Within r2SCAN meta-GGA, CsPaO$_{3}$ [Fd$\bar{3}$m, No. 227] is found to have a total magnetic moment per atom of 0.00 μ_B/atom.

Within GGA-PBEsol, Fe$_{2}$GaTe [P6$_{3}$/mmc, No. 194] (remark: the magnetic order is undecided) is found to have a total magnetic moment per atom of 0.00 μ_B/atom.

Within r2SCAN+rVV10, VW$_{6}$MnZn$_{8}$Al$_{16}$ [Pm, No. 6] is found to have a total magnetic moment per atom of 0.00 μ_B/atom.

Within r2SCAN meta-GGA, Ga$_{3}$F$_{8}$ [C2/c, No. 15] is found to have a total magnetic moment per atom of 0.00 μ_B/atom.

Ba$_{2}$PF [R$\bar{3}$m, No. 166] was studied in r2SCAN meta-GGA, where its total magnetic moment per atom equals 0.00 μ_B/atom.

Within r2SCAN meta-GGA, ordered CsAcTa$_{1.2}$Nb$_{0.8}$O$_{7}$ [P4, No. 75] is found to have a total magnetic moment per atom of 0.00 μ_B/atom.

K$_{2}$Sn$_{2}$O$_{3}$ [I2$_{1}$3, No. 199] was studied in HSE06 hybrid DFT, where its total magnetic moment per atom equals 0.00 μ_B/atom.

Within r2SCAN meta-GGA, ZrVNi$_{4}$ [F$\bar{4}$3m, No. 216] (remark: the magnetic order is undecided) is found to have a total magnetic moment per atom of 0.00 μ_B/atom.

Within r2SCAN+rVV10, CsLiWSe4 [I-4] is found to have a total magnetic moment per atom of 0.00 μ_B/atom.

Within r2SCAN meta-GGA, Mn$_{3}$Pt$_{4}$Al [P4/mmm, No. 123] is found to have a total magnetic moment per atom of 0.00 μ_B/atom.

Within r2SCAN meta-GGA, W$_{2}$Co$_{5}$Ni [Amm2, No. 38] is found to have a total magnetic moment per atom of 0.00 μ_B/atom.

Within r2SCAN meta-GGA, NaZn$_{2}$AlTe$_{4}$ [I$\bar{4}$, No. 82] is found to have a total magnetic moment per atom of 0.00 μ_B/atom.